Calculated properties

## La-incorporated HfO$_2$/SiO$_2$ on Si(001), model's 12 Si atoms bonded to four O in the amorphous SiO2 on the channel's lower face in a stack
PBEsol on HSE06 geometries results
remark: atoms' shifts narrowly missed their lab check; one small model of the interface; the frozen core made Si's shifts 12% too large in test molecules; includes this model's interface dipole
mean initial-state Si 2p BE shift vs. the mean line inside the Si: 1.35 eV
initial-state Si 2p XPS shift (minimum, referenced to the average peak position inside the Si): 0.65 eV
highest initial-state silicon 2p binding energy minus the corresponding mean inside the Si: 1.75 eV

## relaxed Si$_{0.75}$Ge$_{0.25}$(001) capped with SiO$_2$, model's 29 Si atoms bonded to four O in the amorphous SiO2 in a stack
PBEsol on HSE06 geometries results
remark: atoms' shifts narrowly missed their lab check; one small model of the interface; the alloy is an ordered stand-in; the frozen core made Si's shifts 12% too large in test molecules; includes this model's interface dipole
mean Si 2p chemical shift (initial state) from the average binding energy in the bulk-like Si$_{0.75}$Ge$_{0.25}$ region: 1.42 eV
lowest initial-state shift ΔE$_B$ of the Si 2p level relative to its mean in the interior of the Si$_{0.75}$Ge$_{0.25}$: 1.14 eV
maximum Si 2p BE shift in the initial-state approximation, referenced to the mean BE inside the Si$_{0.75}$Ge$_{0.25}$: 1.86 eV